DFT results

Compound, Space group, Case, Method, Volume [Å³ per atom]
MoPt2-type WPt2, -, -1.5% axial strain in the [100] direction, HSE06, 15
InGa2Al3Sb6, "P3m1, No. 156", under 4 GPa, HSE06, 28